When SmFeSn (P4/nmm) is calculated with PBEsol, the total magnetic moment per atom is 2.79 Bohr magnetons per atom.